{"formula": "BaCaIr₂Ge₆", "sg": "Amm2", "xc": "r²SCAN", "remark": "without LO-TO splitting", "highest zone-center phonon [cm⁻¹]": 246}
{"formula": "CdZn₄Se₂Te₃", "sg": "R3m", "case": "+2% uniaxial strain along [1-100], other dimensions held", "xc": "HSE06", "remark": "without LO-TO splitting", "highest zone-center phonon [cm⁻¹]": 219}
{"formula": "Na₂ZnSiSe₄", "sg": "I-42m", "xc": "PBEsol+D4", "remark": "without LO-TO splitting", "highest zone-center phonon [cm⁻¹]": 409}
{"formula": "ZrSnO₄", "sg": "Cmmm", "case": "at 4 GPa", "xc": "r²SCAN", "remark": "without LO-TO splitting", "highest zone-center phonon [cm⁻¹]": 787}
{"formula": "Ta2WGe6", "sg": "C222", "xc": "SevenNet-l3i5 (machine-learned potential)", "remark": "without LO-TO splitting", "highest zone-center phonon [cm⁻¹]": 248}
{"formula": "B₂O₃-II", "xc": "r²SCAN", "remark": "without LO-TO splitting", "highest zone-center phonon [cm⁻¹]": 1258}
{"formula": "CsRb₂InCl₆", "sg": "R3", "xc": "r²SCAN", "remark": "without LO-TO splitting", "highest zone-center phonon [cm⁻¹]": 270}
{"formula": "Rb₂CdF₂Cl₂", "sg": "I4/mmm", "case": "at 3 GPa", "xc": "HSE06", "remark": "without LO-TO splitting", "highest zone-center phonon [cm⁻¹]": 353}
{"formula": "Bi2Te3-type In₂Te₃", "case": "+1.5% uniaxial strain along [11-20]", "xc": "r2SCAN+D3(BJ)", "remark": "without LO-TO splitting", "highest zone-center phonon [cm⁻¹]": 154}
{"formula": "FrCsAgGaCl₆", "sg": "F-43m", "xc": "r²SCAN", "remark": "without LO-TO splitting", "highest zone-center phonon [cm⁻¹]": 278}
{"formula": "SrNiAuCd", "sg": "R3m", "case": "+4.5% biaxial strain in the (11-20) plane, other dimensions held", "xc": "r²SCAN", "remark": "without LO-TO splitting", "highest zone-center phonon [cm⁻¹]": 173}
{"formula": "SrAuAs", "sg": "P-6m2", "case": "on the lattice of SrAuP", "xc": "AM05", "remark": "without LO-TO splitting", "highest zone-center phonon [cm⁻¹]": 226}
{"formula": "NaIn₃P₂S₂", "sg": "P-4m2", "xc": "PBEsol", "remark": "without LO-TO splitting", "highest zone-center phonon [cm⁻¹]": 334}
{"formula": "Ni₂AuGa", "sg": "P4/mmm", "xc": "HSE12s", "remark": "without LO-TO splitting", "highest zone-center phonon [cm⁻¹]": 239}
{"formula": "AgC2N3", "sg": "Cmcm", "xc": "rev-vdW-DF2", "remark": "without LO-TO splitting", "highest zone-center phonon [cm⁻¹]": 2379}
{"formula": "NaAlO₂", "sg": "I-42d", "xc": "HSE06", "remark": "without LO-TO splitting", "highest zone-center phonon [cm⁻¹]": 810}
{"formula": "MgCdSn2P2As2", "sg": "P1", "xc": "HSEsol", "remark": "without LO-TO splitting", "highest zone-center phonon [cm⁻¹]": 363}
{"formula": "Cu6MgAl", "sg": "Fm-3m", "case": "on the lattice of Pt6MgAl", "xc": "EAM (force field)", "remark": "without LO-TO splitting", "highest zone-center phonon [cm⁻¹]": 328}
{"formula": "ZrRuPdGa", "sg": "F-43m", "xc": "PBEsol", "remark": "without LO-TO splitting", "highest zone-center phonon [cm⁻¹]": 201}
{"formula": "NiCu₃Ag₂", "sg": "P-3m1", "case": "+1% uniaxial strain along [0001]", "xc": "PET-OMAD-S (machine-learned potential)", "remark": "without LO-TO splitting", "highest zone-center phonon [cm⁻¹]": 266}
{"formula": "Pb₃Sb₂S₄Te₂", "sg": "R-3m", "xc": "LDA", "remark": "without LO-TO splitting", "highest zone-center phonon [cm⁻¹]": 237}
{"formula": "TaAu", "sg": "P4/nmm", "case": "-2.4% uniaxial strain along [100]", "xc": "HSE06", "remark": "without LO-TO splitting", "highest zone-center phonon [cm⁻¹]": 186}
{"formula": "L12 TiPd₃", "case": "-2% biaxial strain in the (001) plane", "xc": "SevenNet-l3i5 (machine-learned potential)", "remark": "without LO-TO splitting", "highest zone-center phonon [cm⁻¹]": 224}
{"formula": "Si₂CGe", "sg": "Fmm2", "case": "-2.4% uniaxial strain along [001], other dimensions held", "xc": "r²SCAN", "remark": "without LO-TO splitting", "highest zone-center phonon [cm⁻¹]": 712}